Calculated properties

When tetragonal ZnSiBi2 (space group I-42d) is calculated with DFT-r2SCAN, the density ρ is 6.94 g/cc, the energy relative to competing phases is 193 meV/atom, the cohesive energy (E_coh) is 2.48 eV per atom and the total density of states (TDOS) at E_F is 0.01 per eV per atom.
We ran optB88-vdW on trigonal PtTe2 (space group P-3m1) and found that its density ρ is 9.63 g/cc, its energy relative to competing phases is -70 meV/atom and its total density of states (TDOS) at E_F is 0.46 per eV per atom. Experiment gives it a density of 10.16 g/cm³ (moncheite).
When monoclinic Rb3CuO2 (space group P21/c) is calculated with DFT-r2SCAN, the density ρ is 4.12 g/cc, the energy relative to competing phases is -77 meV/atom and the cohesive energy (E_coh) is 3.11 eV per atom.
We ran r2SCAN+rVV10 on SrCaYBiO6 (space group P-1) and found that its density ρ is 6.10 g/cc, its energy relative to competing phases is 2 meV/atom and its cohesive energy (E_coh) is 5.54 eV per atom.
When triclinic Cs8Cu16V7WSe32 (space group P1) is calculated with r2SCAN+rVV10, the density ρ is 5.16 g/cc, the energy relative to competing phases is 10 meV/atom and the cohesive energy (E_coh) is 3.97 eV per atom.
When triclinic Sr4Ca3Co4Ge(PO4)8 (space group P1) is calculated with r2SCAN+U, the density ρ is 3.92 g/cc and the energy relative to competing phases is 37 meV/atom.
When tetragonal Nb3Ge (space group P42/n) is calculated with DFT-r2SCAN, the density ρ is 8.34 g/cc, the energy relative to competing phases is 7 meV/atom, the cohesive energy (E_coh) is 6.17 eV per atom and the total density of states (TDOS) at E_F is 0.60 per eV per atom. Experiment gives Nb3Ge (β-W type, Pm-3n) a density of 8.47 g/cm³ (X-ray density).
We ran r2SCAN+rVV10 on monoclinic NaGeSbTe3 (space group Cm) and found that its density ρ is 5.54 g/cc, its energy relative to competing phases is 29 meV/atom and its cohesive energy (E_coh) is 2.92 eV per atom. When Ge0.5Na0.5Sb0.5Te1.5 (alloy, cubic, Fm-3m) is measured, the density is 5.64 g/cm³ (X-ray density, metastable, quenched).
We ran DFT-PBEsol on Mn3CoSi4 (space group R3) and found that its density ρ is 6.36 g/cc, its energy relative to competing phases is 18 meV/atom and its total density of states (TDOS) at E_F is 0.68 per eV per atom.
We ran DFT-r2SCAN on tetragonal Rh3SnB (space group P4/mbm) and found that its density ρ is 10.46 g/cc, its energy relative to competing phases is -4 meV/atom, its cohesive energy (E_coh) is 5.61 eV per atom and its total density of states (TDOS) at E_F is 0.17 per eV per atom.
When cubic ZrNi4Au (space group F-43m) is calculated with DFT-r2SCAN, the density ρ is 11.15 g/cc, the energy relative to competing phases is -106 meV/atom, the cohesive energy (E_coh) is 5.05 eV per atom and the total density of states (TDOS) at E_F is 0.46 per eV per atom.
When orthorhombic ErFe6Al6 (space group Immm) is calculated with DFT-r2SCAN, the density ρ is 6.06 g/cc, the energy relative to competing phases is -8 meV/atom and the total density of states (TDOS) at E_F is 0.46 per eV per atom.
When orthorhombic Ni5Zn2Si (space group Cmmm) is calculated with DFT-r2SCAN, the density ρ is 8.50 g/cc, the energy relative to competing phases is 39 meV/atom, the cohesive energy (E_coh) is 4.17 eV per atom and the total density of states (TDOS) at E_F is 0.29 per eV per atom.
We ran vdW-DF-cx on monoclinic Sb4(PO4)3(SO4) (space group Cm) and found that its density ρ is 4.18 g/cc and its energy relative to competing phases is 78 meV/atom.
We ran r2SCANh on monoclinic FeCo2Sn4 (space group C2/m) and found that its density ρ is 7.96 g/cc and its energy relative to competing phases is 232 meV/atom.
We ran DFT-r2SCAN on tetragonal LaScGe (space group I4/mmm) and found that its density ρ is 5.45 g/cc, its energy relative to competing phases is -33 meV/atom and its total density of states (TDOS) at E_F is 0.51 per eV per atom.
When rhombohedral MnTi3V8O28 (space group R-3) is calculated with DFT-r2SCAN, the density ρ is 2.84 g/cc, the energy relative to competing phases is 8 meV/atom and the cohesive energy (E_coh) is 5.99 eV per atom.
We ran r2SCAN+rVV10 on monoclinic GeNbTe6 (space group C2/m) and found that its density ρ is 6.61 g/cc, its energy relative to competing phases is 25 meV/atom, its cohesive energy (E_coh) is 3.46 eV per atom and its total density of states (TDOS) at E_F is 0.43 per eV per atom.
We ran DFT-r2SCAN on tetragonal CsNaS (space group P4/nmm) and found that its density ρ is 3.44 g/cc, its energy relative to competing phases is -41 meV/atom and its cohesive energy (E_coh) is 2.86 eV per atom.
When HoRhSb (space group Pnma) is calculated with DFT-r2SCAN, the density ρ is 10.34 g/cc, the energy relative to competing phases is -55 meV/atom and the total density of states (TDOS) at E_F is 0.44 per eV per atom.
When tetragonal FeZn (space group P4/mmm) is calculated with DFT-r2SCAN, the density ρ is 8.04 g/cc, the energy relative to competing phases is 10 meV/atom, the cohesive energy (E_coh) is 3.08 eV per atom and the total density of states (TDOS) at E_F is 0.40 per eV per atom.
When orthorhombic CuZn2InS4 (space group Pmn21) is calculated with DFT-r2SCAN, the density ρ is 4.45 g/cc, the energy relative to competing phases is 8 meV/atom and the cohesive energy (E_coh) is 3.43 eV per atom.
We ran rev-vdW-DF2 on 3R-NbS2 and found that its density ρ is 4.51 g/cc and its total density of states (TDOS) at E_F is 0.94 per eV per atom. In experiments on it, the density is 4.4 g/cm³ (rhombohedral, 298 K).
When tetragonal Ta4GaB (space group P4/nbm) is calculated with DFT-r2SCAN, the density ρ is 14.67 g/cc, the energy relative to competing phases is 109 meV/atom, the cohesive energy (E_coh) is 7.19 eV per atom and the total density of states (TDOS) at E_F is 0.44 per eV per atom.